Simulation summary

Compound  Space group  Theory  Result  measured
Ag2CuPS4  I-4  r2SCAN  pressure coefficient of the band gap dE_g/dP 50.3 meV/GPa; computed change in band gap per unit volumetric strain -3.42 eV; computed hydrostatic deformation potential of the lowest direct gap (dE/d ln V) -3.53 eV; bulk modulus 67.9 GPa  -
Ba2CdAs2  Cmc21  r2SCAN+rVV10  pressure coefficient of the band gap dE_g/dP 55.1 meV/GPa; computed change in band gap per unit volumetric strain -2.19 eV; computed hydrostatic deformation potential of the lowest direct gap (dE/d ln V) -2.19 eV; bulk modulus 39.7 GPa  -
ordered Sr0.5Ca0.5S  P4/mmm  r2SCAN+rVV10  pressure coefficient of the band gap dE_g/dP -37.6 meV/GPa; computed change in band gap per unit volumetric strain 2.19 eV; computed hydrostatic deformation potential of the lowest direct gap (dE/d ln V) 2.19 eV; bulk modulus 58.2 GPa  -
ZrSrSiO5  C2/c  r2SCAN  pressure coefficient of the band gap dE_g/dP 19.2 meV/GPa; computed change in band gap per unit volumetric strain -2.18 eV; computed hydrostatic deformation potential of the lowest direct gap (dE/d ln V) -1.66 eV; bulk modulus 113 GPa  -
SnGa2NiO6  R3  r2SCAN+U  pressure coefficient of the band gap dE_g/dP 26.2 meV/GPa; computed change in band gap per unit volumetric strain -5.33 eV; computed hydrostatic deformation potential of the lowest direct gap (dE/d ln V) -5.34 eV; logarithmic volume derivative of the magnetic moment -0.01; bulk modulus 203 GPa  -
MgBi4Te7  P-3m1  r2SCAN+rVV10  pressure coefficient of the band gap dE_g/dP -116 meV/GPa; computed change in band gap per unit volumetric strain 3.37 eV; computed hydrostatic deformation potential of the lowest direct gap (dE/d ln V) 3.37 eV; bulk modulus 29.0 GPa  -
zinc-blende CuCl  F-43m  r2SCAN  pressure coefficient of the band gap dE_g/dP 37.6 meV/GPa; computed change in band gap per unit volumetric strain -2.14 eV; computed hydrostatic deformation potential of the lowest direct gap (dE/d ln V) -2.14 eV; bulk modulus 57.0 GPa  pressure slope of the gap 18 meV/GPa, bulk modulus 39.3 GPa (sphalerite)
RuPO4  Cmcm  r2SCAN  pressure coefficient of the band gap dE_g/dP -3.1 meV/GPa; computed change in band gap per unit volumetric strain 0.38 eV; computed hydrostatic deformation potential of the lowest direct gap (dE/d ln V) -0.62 eV; logarithmic volume derivative of the magnetic moment 0.29; bulk modulus 124 GPa  -
potassium hexafluorophosphate (KPF6)  R-3  r2SCAN  pressure coefficient of the band gap dE_g/dP 198 meV/GPa; computed change in band gap per unit volumetric strain -4.32 eV; computed hydrostatic deformation potential of the lowest direct gap (dE/d ln V) -4.32 eV; bulk modulus 21.8 GPa  KPF6 (phase not stated): bulk modulus 15 GPa
SD-Li2PO2N  -  r2SCAN  pressure coefficient of the band gap dE_g/dP 83.8 meV/GPa; computed change in band gap per unit volumetric strain -7.91 eV; computed hydrostatic deformation potential of the lowest direct gap (dE/d ln V) -7.95 eV; bulk modulus 94.3 GPa  -
K2LiN3H6  P42/m  r2SCAN  pressure coefficient of the band gap dE_g/dP 121 meV/GPa; computed change in band gap per unit volumetric strain -2.36 eV; computed hydrostatic deformation potential of the lowest direct gap (dE/d ln V) -2.63 eV; bulk modulus 19.5 GPa  -
α-calcium diphosphate  -  r2SCAN  pressure coefficient of the band gap dE_g/dP 36.5 meV/GPa; computed change in band gap per unit volumetric strain -2.36 eV; computed hydrostatic deformation potential of the lowest direct gap (dE/d ln V) -2.16 eV; bulk modulus 64.8 GPa  -
perovskite FeMn2SbO6  -  r2SCAN+U  pressure coefficient of the band gap dE_g/dP -0.9 meV/GPa; computed change in band gap per unit volumetric strain 0.17 eV; computed hydrostatic deformation potential of the lowest direct gap (dE/d ln V) 0.12 eV; logarithmic volume derivative of the magnetic moment 0.08; bulk modulus 186 GPa  -
RuP3O9  P-1  r2SCAN  pressure coefficient of the band gap dE_g/dP 25.3 meV/GPa; computed change in band gap per unit volumetric strain -0.58 eV; computed hydrostatic deformation potential of the lowest direct gap (dE/d ln V) -0.38 eV; logarithmic volume derivative of the magnetic moment 0.02; bulk modulus 23.0 GPa  -
rubidium hexacyanocobaltate(III) (Rb3Co(CN)6)  P21/c  r2SCAN  pressure coefficient of the band gap dE_g/dP 48.7 meV/GPa; computed change in band gap per unit volumetric strain -0.88 eV; computed hydrostatic deformation potential of the lowest direct gap (dE/d ln V) -0.90 eV; bulk modulus 18.0 GPa  -
AlIrTiMg  F-43m  r2SCAN  pressure coefficient of the band gap dE_g/dP 1.3 meV/GPa; computed change in band gap per unit volumetric strain -0.21 eV; computed hydrostatic deformation potential of the lowest direct gap (dE/d ln V) -1.90 eV; bulk modulus 161 GPa  -